DFT results

| formula | space group | system | method | remark | ΔE_sub [eV] |
|---|---|---|---|---|---|
| W₅Al₂C₃ | R-3m | Mo substitutional on W (site 3 of 3), 1 in 20 | r2SCAN | doubtful: the cells may differ in a second way, such as a distortion that only some of them made, so their differences needn't come from the stated change | -0.9 |
| LaPt2PdSi2 | C2/m | Ir substituting for Pt, 1 in 8 | PBEsol | - | 0.2 |
| Ga5AlAs2Sb4 | Pmm2 | Bi substituting for Sb (site 4 of 4), 1 in 8 | PBEsol | - | 0.5 |
| W₃SnS₇Se | P3m1 | Bi substitutional on S (site 7 of 7), 1 in 21 | PET-OMAD-S (machine-learned potential) | doubtful: it includes the strain energy of another functional's geometry | 2.2 |
| CdHg₂SSe₂ | Cm | As substitutional on S, 1 in 6 | r2SCAN | - | 1.8 |
| Ta4CuGa | P4/mcc | W substituting for Ta, 1 in 16 | GAM | - | 0.6 |
| WMoSi₃C₅ | R3m | P substitutional on C (next to 1 Mo and 3 Si), 1 in 20 | PBEsol | - | 0.3 |
| PtSi₂ | Pnnm | Ga substitutional on Si, 1 in 16 | LDA | doubtful: it includes the strain energy of another functional's geometry | 0.3 |
| CoPtNiAl | Cm | Fe substitutional on Al, 1 in 9 | r²SCAN+rVV10 | doubtful: it includes the strain energy of another functional's geometry | 0.4 |
| CrNi3 | P4/mmm | Pt substituting for Ni (next to 12 Ni), 1 in 27 | PBEsol | - | -0.2 |
| RuCo₂Ni₂Al₅ | Cm | Ag substitutional on Co (14-fold site), 1 in 6 | PBEsol | - | 1.4 |
| Ir2CoNiAl4 | P4/mmm | Au substituting for Ni, 1 in 4 | HSE06 | doubtful | 1.0 |